DFT results

formula & space group & system & theory & remark & result & experimental value \\
\hline
BiSb3S6 & R3m & - & DFT-LDA & doubtful: the gap is so narrow that the bands may be crossed or inverted & computed band gap 0.07 eV & - \\
VCrSe$_2$ & #12 & +1% biaxial strain parallel to (001) & DFT (PBE) & - & computed band gap 0.00 eV & - \\
half-Heusler DyPtBi & - & - & RPBE+U & - & magnetic moment 1.63 μB per atom & - \\
ordered InSbSe$_{0.5}$Te$_{2.5}$ & #8 & with the lattice vectors of Bi$_2$Sb$_2$SeTe$_5$ & DFT-LDA & doubtful & density of states within about 0.2 eV of the Fermi level 0.198 states/eV per atom & - \\
Ag$_5$BiS$_4$Cl$_2$ & #38 & - & HSEsol & - & computed smallest direct gap 0.560 eV & - \\
K3Li3PAs & R3m & -0.8% biaxial strain in the (0001) plane & PET-MAD-S 1.6 (machine-learned potential) & - & volume 27.1 Å³ per atom & - \\
Zr$_2$MoSnTe$_8$ & #10 & - & WC & - & volume 29.1 Å³ per atom & - \\
WS$_2$ & - & free-standing 2D crystal, ε$_{biax}$ = +1% in plane & HSE06 hybrid DFT & - & computed band gap 2.26 eV & - \\
willemite-II Si3N4 & I-43d & at 15 GPa & rev-vdW-DF2 & - & computed band gap 4.24 eV & Si3N4 (c (cubic), Fd-3m) at ambient pressure: band gap = 4.8 eV \\
TiTaN$_2$ & #164 & - & DFT (PBE) & - & elastic constant C13 160.7 GPa; elastic constant C33 666.7 GPa; elastic constant C44 192.5 GPa; Poisson's ratio (Hill average) 0.220; longitudinal speed of sound in a polycrystal 7.360 km/s; transverse speed of sound in a polycrystal 4.411 km/s & - \\
Hf3Co3GeSi2 & P-62m & - & rVV10 & doubtful: it includes the strain energy of another functional's geometry & formation energy -0.66 eV per atom & - \\
LiBiO3 & R-3c & +2% biaxial strain in the (0001) plane, other dimensions held & PBE0@PBE & - & computed band gap 1.99 eV & unstrained LiBiO3 (Pccn): optical gap = 1.7 eV (diffuse reflectance) \\
Y$_2$Sc$_2$InN$_5$ & #160 & -0.75% uniaxial strain parallel to [0001] & RPBE & - & hole mass (harmonic mean over directions) 0.585 m_e & - \\
SbTaCl8 & Cmmm & at 1 GPa & PBE+D3(BJ) & - & hole mass (harmonic mean over directions) 0.804 m_e & - \\
Ti4InAlO2 & P-6m2 & -0.8% biaxial strain in the (10-10) plane & PBEsol+U & - & density of states within about 0.2 eV of the Fermi level 0.637 states/eV per atom & - \\
TiMoS3Se & P3m1 & - & PBE+D3(BJ) & - & volume 18.4 Å³ per atom & - \\